Compound; Symmetry; Theory; Result
V4FeGe3; I4/mcm; MACE-MPA-0 (machine-learned potential); "c44 65.93 GPa; isotropic Poisson ratio (VRH) 0.302; aggregate compressional wave velocity VP 6.299 km s⁻¹; transverse elastic wave velocity in the polycrystal 3.352 km s⁻¹; Debye temperature from elastic wave velocities 469.9 K"
tetragonal Ni₄Rh; I4/m, no. 87; PET-OMat-S (machine-learned potential); "c44 130.1 GPa; isotropic Poisson ratio (VRH) 0.302; aggregate compressional wave velocity VP 5.818 km s⁻¹; transverse elastic wave velocity in the polycrystal 3.098 km s⁻¹; Debye temperature from elastic wave velocities 455.9 K"
tetragonal In₂Zr₄N; I4₁/amd, no. 141; SevenNet-l3i5 (machine-learned potential); "c44 35.39 GPa; isotropic Poisson ratio (VRH) 0.354; aggregate compressional wave velocity VP 4.707 km s⁻¹; transverse elastic wave velocity in the polycrystal 2.239 km s⁻¹; Debye temperature from elastic wave velocities 278.3 K"
Cd4FeOSe4; I-4; SevenNet-l3i5 (machine-learned potential); "c44 18.38 GPa; isotropic Poisson ratio (VRH) 0.386; aggregate compressional wave velocity VP 3.556 km s⁻¹; transverse elastic wave velocity in the polycrystal 1.535 km s⁻¹; Debye temperature from elastic wave velocities 175.8 K"
Fe2Ni3Cu; P4/mmm; PET-OMat-S (machine-learned potential); "c44 113.7 GPa; isotropic Poisson ratio (VRH) 0.303; aggregate compressional wave velocity VP 5.571 km s⁻¹; transverse elastic wave velocity in the polycrystal 2.963 km s⁻¹; Debye temperature from elastic wave velocities 440.5 K"
rhombohedral Sn₅STe₄; R-3m, no. 166; DFT-PBEsol; "c44 50.00 GPa; isotropic Poisson ratio (VRH) 0.251; aggregate compressional wave velocity VP 3.712 km s⁻¹; transverse elastic wave velocity in the polycrystal 2.140 km s⁻¹; Debye temperature from elastic wave velocities 229.2 K"
tetragonal Al₈Au; I4/mmm, no. 139; EAM (force field); "c44 26.58 GPa; isotropic Poisson ratio (VRH) 0.367"
tetragonal Cu₂V₃; I4/mmm, no. 139; PET-OMat-S (machine-learned potential); "c44 48.07 GPa; isotropic Poisson ratio (VRH) 0.344; aggregate compressional wave velocity VP 5.788 km s⁻¹; transverse elastic wave velocity in the polycrystal 2.824 km s⁻¹; Debye temperature from elastic wave velocities 402.8 K"